Computed values

| crystal | symmetry | system | method | remark | surface energy per unit area [J/m^2] |
|---|---|---|---|---|---|
| orthorhombic cobalt copper gallium arsenide (CoCuGaAs) | Pmn2_1 | (010) face, thickness t = 11.5 Å | DFT-PBE | - | 1.5 |
| CaPd2Si2 | I4/mmm | (100) surface, 4.2 Å film | PET-OMAD-S (machine-learned potential) | - | 1.2 |
| trigonal AlInNSb | P3m1 | (11-20) face, thickness t = 7.7 Å | DFT-r2SCAN | - | 0.2 |
| zincblende indium antimonide | F-43m | (110) face, thickness t = 7.0 Å | SevenNet-l3i5 (machine-learned potential) | - | 0.3 |
| C40 tantalum disilicide | - | (0001) face, thickness t = 10.9 Å | PW91 | doubtful: it includes the strain energy of another functional's geometry | 2.4 |
| cubic cesium hexafluorosilicate | Fm-3m | (110) face, thickness t = 12.5 Å | DFT-PBEsol | - | 0.2 |
| hexagonal indium aluminum sulfide (InAlS3) | P6_3/mmc | (10-10) face, thickness t = 6.8 Å | DFT (LDA) | - | 0.4 |
| orthorhombic TaMo intermetallic | Cmmm | (100) face, thickness t = 11.2 Å | DFT-PBEsol | - | 3.6 |
| 1T-NiTe2 | P-3m1 | (10-10) surface, 13.3 Å film | DFT-PBEsol | - | 0.6 |
| monoclinic potassium antimonide (KSb) | P2_1/c | (010) face, thickness t = 14.2 Å | DFT-PBE | - | 0.3 |
| orthorhombic FeCo2 intermetallic | Cmcm | (001) face, thickness t = 4.1 Å | DFT-PBEsol | - | 2.4 |
| tetragonal cesium strontium bismuth antimonide (Cs5Sr2BiSb2) | I4mm | (100) face, thickness t = 9.0 Å | PET-OMAD-S (machine-learned potential) | doubtful: the cells may differ in a second way, such as a distortion that only some of them made, so their differences needn't come from the stated change | 0.3 |
| hexagonal CoZn intermetallic | P-6m2 | (11-20) face, thickness t = 6.4 Å | DFT-PBEsol | - | 1.8 |
| B2 CoFe | Pm-3m | (110) surface, 4.0 Å film | DFT-PBE | - | 2.3 |
| tetragonal Pb2SSe | P4/nmm | (100) face, thickness t = 8.6 Å | DFT-PBE | doubtful: it includes the strain energy of another functional's geometry | 0.2 |
| monoclinic vanadium molybdenum germanide (VMoGe4) | P2_1/m | (010) face, thickness t = 6.9 Å | DFT-PBEsol | doubtful: it includes the strain energy of another functional's geometry | 1.9 |
| B11 CuTi | - | (001) face, thickness t = 17.5 Å | PET-OMat-S (machine-learned potential) | - | 2.4 |
| wurtzite ZnO | P63mc | (10-10) surface, 5.7 Å film | DFT-PBEsol | - | 1.2 |
| trigonal Fe3Co3NiPd2 intermetallic | P31m | (10-10) face, thickness t = 7.7 Å | DFT-PBEsol | doubtful | 2.2 |
| trigonal strontium calcium fluoride (SrCa2F6) | P-3m1 | (10-10) face, thickness t = 10.2 Å | PW91 | doubtful: it includes the strain energy of another functional's geometry | 0.8 |
| tetragonal tungsten ruthenium nitride (WRuN) | P4/nmm | (100) face, thickness t = 4.2 Å | DFT-PBEsol | - | 2.5 |
| hexagonal lanthanum silver copper silicide (La2AgCuSi2) | P-6m2 | (11-20) face, thickness t = 6.4 Å | RPBE | doubtful: it includes the strain energy of another functional's geometry | 1.2 |
| monoclinic W4Mo intermetallic | C2/m | (110) face, thickness t = 4.2 Å | optB88-vdW | doubtful: it includes the strain energy of another functional's geometry | 3.5 |
| tetragonal NiCu5 intermetallic | P4/mmm | (110) face, thickness t = 3.6 Å | DFT-PBE | doubtful: it includes the strain energy of another functional's geometry | 1.6 |